Calculated properties

transition-state theory on rev-vdW-DF2//r2SCAN+rVV10 (no better than guessing on published processes) predicts that the initial uptake of RuO4 after the inhibitor trimethoxy(propyl)silane (100 Pa; a layer with a one-molecule gap in each cell wherever it stays) on bare Ru(0001) surface relative to amorphous SiO₂ with 4.1 OH nm⁻² (at 10 Pa precursor) (remark: this method missed its lab check on sticking probabilities; first steps on ideal surfaces, not a film's selectivity; one patch of a glass that a learned potential made; the limits are for a further step that takes 1 s or no time; the slab has a lower form; this approach missed its lab check on selectivity; uptake on Ru(0001) may be too high) has a lower bound on log10(r_uptake on Ru(0001) / r_uptake on SiO₂) at 150 °C of 12.2, a lower bound on log10(r_uptake on Ru(0001) / r_uptake on SiO₂) at 250 °C of 10.7, a lower bound on log10(r_uptake on Ru(0001) / r_uptake on SiO₂) at 350 °C of 9.6, an orders of magnitude by which uptake on Ru(0001) is faster than on SiO₂ at 150 °C, upper limit of 24.7, an orders of magnitude by which uptake on Ru(0001) is faster than on SiO₂ at 250 °C, upper limit of 23.1 and an orders of magnitude by which uptake on Ru(0001) is faster than on SiO₂ at 350 °C, upper limit of 21.9.